{"formula": "wurtzite aluminum nitride", "sg": "P63mc", "case": "cobalt incorporated on the aluminum sublattice, charge 0, spin 2, about Cs symmetry, nucleus: Al with 4 N at 1.89 to 1.91 Å, 3.06 Å from the atom with the most spin", "xc": "HSE", "²⁷Al C_Q [MHz]": 2.78, "EFG asymmetry parameter η": 0.06, "integrated spin magnetization in the atom's Voronoi volume [electrons]": 0.010, "s-orbital spin population in the atom's PAW sphere [electrons]": 0.002, "p contribution to the site's PAW-sphere spin magnetisation [electrons]": 0.003, "integrated d spin density inside the atomic PAW sphere [electrons]": 0.003}
{"formula": "α-Al2O3", "sg": "R-3c", "case": "Zr on Al's site next to Zr on Al's site, charge +1, spin 1/2, about D3 symmetry, nucleus: Al with 6 O at 1.83 to 2.01 Å, 3.51 Å from the atom with the most spin, mean of 6 alike", "xc": "r²SCAN on HSE06 geometries", "²⁷Al C_Q [MHz]": -3.57, "integrated spin magnetization in the atom's Voronoi volume [electrons]": 0.001}